Simulation summary

LAK predicts that Hf₂PbSrSi₆O₁₈ in P312, trigonal (remark: doubtful: it includes the strain energy of another functional's geometry) has a mixing enthalpy with respect to P6̄c2 PbHfSi₃O₉ and P6̄c2 SrHfSi₃O₉ of -0.108 meV per atom.
r2SCAN+D3(BJ) predicts that a (112̄0) slab of wurtzite MgSe (t_film = 8.4 Å) (remark: doubtful: it includes the strain energy of another functional's geometry) has a specific surface energy of 0.6 J/m2.
DFT (PBEsol) gives the neutral V_{O} defect (next to 4 Zn) in MgCdZn₂O₄ (magnesium cadmium zinc oxide) in P3m1, trigonal (32-atom simulation cell, with respect to the elemental phases) a defect formation energy of 4.0 eV.
HSEsol predicts that BiSbSe₃ in R3m, rhombohedral has a theoretical band gap of 0.5 eV.
DFT (PBEsol) gives InVO₃ (indium vanadium oxide) in Pnma, orthorhombic a ΔEf of -1.9 eV atom⁻¹.
DFT (PBEsol) predicts that the Sc_{W} defect in MoWS₂Te₂ in P3m1, trigonal (site fraction 1/4) has a theoretical E_gap (HOMO-LUMO) of 0.000 eV.
rev-vdW-DF2 predicts that ZrTiS3Se in P3m1 has a theoretical E_gap (HOMO-LUMO) of 0.000 eV.
DFT (PBE) gives intermetallic Li₄Mg₈Ga₃Ag in Pm3̄m, cubic an atomic volume of 19 Å^3/atom.
DFT (LDA) predicts that K4HfCS6 in Imm2 has a theoretical band gap of 1.9 eV.
rSCAN gives Mo2WFe3Ge2 in Pmm2 (remark: doubtful: it includes the strain energy of another functional's geometry) a mixing enthalpy with respect to Pmmm Mo₃Fe₃Ge₂ and Pmmm W₃Fe₃Ge₂ of 8.278 meV per atom.
PBE+D3(BJ) predicts that the neutral Fᵢ defect in PtSeTe in P3m1, trigonal (27-site supercell) has a largest atomic shift in the host crystal of 0.213 Å.
DFT (PBEsol) gives the Nb_{Ta} defect (next to 2 Ta and 6 W) in intermetallic TaW in P2/m, monoclinic (site fraction 1/16) an electronic DOS in a window of about ±0.4 eV centered on the Fermi energy of 0.725 states/eV per atom.
DFT (PBEsol) gives intermetallic Ni₄MnAl₃ in Im3̄m, cubic (remark: not the ground state) a mixing enthalpy with respect to Pm3̄m NiAl and Pm3̄m NiMn of -16.15 meV per atom and a Poisson's ratio νH in the Hill approximation of 0.320.
DFT (PBEsol) gives zinc-blende GaAs a ΔEf of -0.3 eV atom⁻¹. Experiment gives it a formation enthalpy of -71 kJ/mol (298 K).
DFT (PBEsol) predicts that a (110) slab of ZnCd₂MgS₂O₂ in Amm2, orthorhombic (t_film = 8.7 Å) has an electron affinity (EA) of 4.4 eV.
DFT (r2SCAN) predicts that TaWC₂ (tantalum tungsten carbide) in P6̄m2, hexagonal has an electronic DOS in a window of about ±0.4 eV centered on the Fermi energy of 0.481 states/eV per atom.